First-principles data

With r2SCAN + Landauer transport, we obtain for the Σ5 (790)/(11 -3 0)[001] asymmetric tilt grain boundary in bcc W (remark: this method missed its lab check) an area-specific resistance of 1.54 fΩ m², a mean electron reflection probability for incidence from the (790) grain of 55.1 %, a mean electron reflection probability for incidence from the (11 -3 0) grain of 58.1 % and a Landauer G/A of 0.3663 ×10¹⁵ S/m².